| Compound | Space group | System | Theory | Remark | Result |
|---|---|---|---|---|---|
| acac* + HCOOH* → Hacac* + HCOO* on Rh(111) | - | Hacac: acetylacetone (enol), acac: acetylacetonate | harmonic transition-state theory on RPBE//rev-vdW-DF2 | - | log10 of the forward rate coefficient in s⁻¹ per surface site at 200 °C, for unit coverages of the reactants 10.0; log10 of the forward rate coefficient in s⁻¹ per surface site at 300 °C, for unit coverages of the reactants 10.4; log10 of the forward rate coefficient in s⁻¹ per surface site at 400 °C, for unit coverages of the reactants 10.6; log10 of the reverse rate coefficient in s⁻¹ per surface site at 300 °C, for unit coverages of the reacting species 8.6 |
| diamond-cubic Ge | Fd-3m | N on Ge's site next to S on Ge's site, at the measured lattice, charge +1, C3v symmetry, local vibrational mode: the only one, 2-fold degenerate | DFT-HSE06 | - | harmonic vibrational frequency (64-site supercell, single k-point) 602 cm⁻¹ |
| wurtzite GaN with Y on 8.33% of the cation sites | - | (0001) film at -1% biaxial strain, one quasi-random Ga44Y4N48 cell, uniform polarization reversal through the layered hexagonal structure | DFT-r2SCAN | the same calculation in r2SCAN+rVV10 missed its lab check; real films switch at far lower fields | intrinsic switching field from the maximum slope of the energy path, forward 43.3 MV/cm; E_c,int from the path's maximum slope, backward direction 43.5 MV/cm |
| gaseous GeF3(NHMe2) | - | name: (dimethylamine)trifluorogermanium | ωB97M-V//ωB97X-D3(BJ) | not checked against measurements | AEA to a weakly bound anionic complex of fragments 3.31 eV |
| Ti2AlC | P6_3/mmc, hexagonal | O bound to the Al vacancy, nearest neighbors of O: 3 Ti | r2SCAN+rVV10 on rescaled r2SCAN geometries | not checked against measurements | vacancy trapping energy of interstitial oxygen neglecting zero-point energy (positive when trapping is favorable) 0.54 eV; O–vacancy binding energy (relative to interstitial O, positive for attraction, with r2SCAN ZPE correction) 0.54 eV |
| Al in place of one Si atom in the top plane of the Si-terminated PtSi(011) surface | - | axes b < a < c | RPBE on rescaled rev-vdW-DF2 geometries | the same calculation in rev-vdW-DF2 missed its lab check on pure metals | ΔE_sub (Al from Al(s), Si to Si(s)) -0.40 eV; ΔE_seg (this site minus the equivalent site at 5.1 Å depth) 0.40 eV |
| polar orthorhombic (Pca21) Hf0.5Zr0.5O2 with Mg on 3.12% of the cation sites and compensating vacancies on 1.56% of the O sites | - | (001) film, -2% biaxial strain, Zr16Hf15MgO63 SQS cell, homogeneous polarization switching with polar and spacer layers interchanged | r2SCAN+rVV10 | not checked against measurements | energy barrier to polarisation reversal, ΔE_b 63.1 meV per formula unit; end-point energy difference of the switching path (final minus initial) at fixed dopant arrangement 24.9 meV per formula unit; spontaneous polarisation along c, taken as half the switched charge 56.5 μC/cm² |
| HfO2 in the polar orthorhombic Pca2_1 structure with Y replacing 3.12% and Sc replacing 3.12% of the cations, charge-balanced by vacancies on 1.56% of the O sites | - | 0 GPa, one Hf30YScO63 quasirandom supercell, spatially uniform +P to −P switching, tetragonal pathway | DFT-r2SCAN | not checked against measurements | energy barrier to polarisation reversal, ΔE_b 67.3 meV per formula unit; end-point energy difference of the switching path (final minus initial) at fixed dopant arrangement 10.2 meV per formula unit; spontaneous polarisation along c, taken as half the switched charge 48.3 μC/cm² |
| gaseous IrMe(CO)2 | - | name: dicarbonyl(methyl)iridium | binary-encounter-Bethe (BEB) theory on Hartree-Fock orbitals with an ωB97M-V threshold | not checked against measurements; Hartree-Fock's electronic state may differ from DFT's | total electron impact ionisation cross-section at 70 eV 13.9 Å²; total electron impact ionisation cross-section at 100 eV 13.8 Å²; total electron impact ionisation cross-section at 200 eV 11.4 Å²; total electron impact ionisation cross-section at 500 eV 6.96 Å²; total electron impact ionisation cross-section at 1000 eV 4.28 Å² |
| Si | - | vanadium in an interstitial position | r2SCAN with HSE06 band edges | a lower state may be missing; a charge may not be stable | lowest charge state that is stable -1 e |
| a shorted capacitor of monoclinic (P21/c) ZrO2 (001) between Ti-ended TiN(111) electrodes | - | 8 cation planes thick, clamped to the polar phase's lattice, twofold axis a along the polar phase's long axis, rock-salt TiN strained to fit the film, abrupt single-domain model | TASK on r2SCAN+rVV10 geometries | the same calculation in HSE06 missed its lab check | Schottky barrier for electrons, averaged over the two electrodes 0.64 eV; p-type SBH (average of both contacts) 4.38 eV |
| bare Pnma-NiSi(010) (shortest cell edge along b) | - | Cl atom (bonded to Si of the surface) of reacted WOCl4 (split into Cl3OW (on Ni and Si) and Cl (on Si)), coverage = 0.89/nm2 | r2SCAN+rVV10 | the thin slab distorts; the surface is metastable, as it has a lower form; other products may be lower | adsorbate–surface Cl–Si bond length 2.09 Å; height above the topmost non-hydrogen atom of the adsorbate-free surface 2.0 Å |
| beta-Si3N4 | P6_3/m, hexagonal | Fe at the Si position, charge -1, spin 5/2, about Cs symmetry, nucleus: Si with 4 N at 1.68 to 1.74 Å, 3.07 Å from the atom with the most spin | PBEsol on HSE06 geometries | - | local spin population from Voronoi analysis 0.019 electrons |
| clean copper (111) surface | - | inhibitor layer of methanesulfonic acid (bound by MeSO3H → CH3SO3* + ½ H2), cell footprint 1.48 nm² | r2SCAN+rVV10 | this method missed its lab check on layers' densities and losses | incremental reaction energy per molecule from 4 to 4.7 molecules per nm² -1.19 eV; incremental reaction energy per molecule from 4.7 to 5.4 molecules per nm² -0.65 eV; incremental reaction energy per molecule from 5.4 to 6.1 molecules per nm² 0.35 eV |
| N(CH3)2 adsorbed on Si-terminated IrSi(011) (axes b < a < c) | - | - | optB88-vdW//rev-vdW-DF2 | the same calculation in rev-vdW-DF2 missed its lab check | formation energy relative to CH4(g), NH3(g) and H2(g) 0.68 eV |
| α-cristobalite SiO2(101) with 4.9 single silanols per nm² | - | etch step (*O)3Si(CF3) + H2O(g) → (*O)3Si(OH) + CHF3(g) (H2O replacing CF3), 1.63 nm² cell | HSE06-D3(BJ)//r2SCAN+rVV10 | - | lowest unoccupied eigenvalue of the reacted slab, referenced to the vacuum level, with no gas-phase products present -1.44 eV |
| amorphous In-Ga-Zn oxide (In:Ga:Zn = 1:1:2) | - | In atom (bonded to 5 O at 2.03 to 2.27 Å), defect-free, quenched sample 2 | LAK on r2SCAN geometries | such values missed their lab check, which had only other elements; a learned potential made the glass | ¹¹⁵In C_Q 306 MHz |
| gaseous MnCp(CO)2(OH2) | - | - | ωB97M-V//PBE0-D3(BJ) | - | multiplicity (2S + 1) of the ground state 1 |
| the gas-phase ion-pair formation e⁻ + TaF5(AsH3) → TaF5⁻ + AsH3⁺ + e⁻ | - | - | B2GP-PLYP-D3(BJ)//ωB97X-D3(BJ) | not checked against measurements | thermodynamic threshold energy at 0 K 9.12 eV |
| h-BN (monolayer, free-standing), defect: Cu_N | - | - | r2SCAN+rVV10 with spin–orbit coupling | such values missed their lab check | transition level ε(2+/+) measured from the VBM -1.22 eV; vacuum-referenced (+2/+1) charge transition level -7.26 eV; transition level ε(+/0) measured from the VBM 1.16 eV; vacuum-referenced (+1/0) charge transition level -4.88 eV; transition level ε(0/-) measured from the VBM 4.43 eV; vacuum-referenced (0/-1) charge transition level -1.61 eV |
| the reaction cyclo[CCHCHCHCHCH]* + O* → cyclo[CCCHCHCHCH]* + OH* on Mo(110) | - | - | harmonic transition-state theory on optB88-vdW//rev-vdW-DF2 | the same calculation in rev-vdW-DF2 missed its lab check on barriers | log10 of the forward rate coefficient in s⁻¹ per surface site at 200 °C, for unit coverages of the reactants -2.7; log10 of the forward rate coefficient in s⁻¹ per surface site at 300 °C, for unit coverages of the reactants 0.2; log10 of the forward rate coefficient in s⁻¹ per surface site at 400 °C, for unit coverages of the reactants 2.2; log10 of the reverse rate coefficient in s⁻¹ per surface site at 300 °C, for unit coverages of the reacting species 5.1 |
| zinc-blende BP | F-43m | C on P's site, in the growth that favours it most, with chemical potentials relative to the elements of 0 eV for C and -0.7 eV for P | r2SCAN with HSE06 band edges + a hydrogenic model with r2SCAN's band mass | not checked against measurements | charge-state 0 formation energy (E_F at the VB maximum) 2.36 eV |
| non-crystalline Ga-Zn oxide of metal composition Ga:Zn = 1:2 | - | Ga atom (bonded to 4 O at 1.78 to 1.97 Å), non-defective cell, melt-quench realization 2 | DFT-r2SCAN | such values missed their lab check; a learned potential made the glass; the sign means little, as η is near 1 | C_Q (e²qQ/h) of ⁷¹Ga 27.0 MHz; EFG asymmetry parameter η 0.95 |
| V_O near the a-HfO2/a-InGaZnO4 interface | - | 1.5 Å into the amorphous HfO2 from interface 2, total charge 0, reaction: the O vacancy + H2 → 2 H on its cations | r2SCAN+rVV10 + transition-state theory with a kT/h prefactor | one path at one site in one model; the reactants have a lower arrangement; not checked against measurements | log10 k_f (k_f in s⁻¹, ZPE-corrected) at 125 °C 8.3; log10 k_f (k_f in s⁻¹, ZPE-corrected) at 400 °C 10.4 |